First-principles data

We ran r2SCAN+rVV10 on Ca2SbI (R-3m) (gap: own, wavelength: 589, thickness: 500) and found that its birefringence at 589 nm is 0.212.